Calculated properties

With optB88-vdW, we obtain for AlGa2InSb4 (P-42m) (+1% biaxial strain in the (001) plane) (remark: without LO-TO splitting) a top optical phonon of 285 cm⁻¹.
With DFT-PBEsol, we obtain for Ag2Sn3 (P-3m1) (on the lattice of Ag2In3) (remark: without LO-TO splitting) a top optical phonon of 153 cm⁻¹.
With PET-OMat-S (machine-learned potential), we obtain for Ca2LaS3 (P-3m1) (remark: without LO-TO splitting) a top optical phonon of 289 cm⁻¹.
Calculations on Cl6Rb2Zr (R-3) (+3.6% biaxial strain in the (11-20) plane, other dimensions held) with rVV10 (remark: without LO-TO splitting) yield a top optical phonon of 312 cm⁻¹.